DFT results

At the r2SCAN level, Se substituting for I in a sheet of ZnI2 (1 in 24) shows a conduction band minimum below the vacuum level of 5.3 eV.

At the BLYP level, the (11-20) face of In1 O3 Sc1 [R3c] (5.4 Å thick) shows a conduction band minimum below the vacuum level of 4.1 eV.